{"compound": "Cu4MnTe3Se", "space_group": "Cm", "method": "GGA-PBEsol", "net magnetization [μB per atom]": 0.34}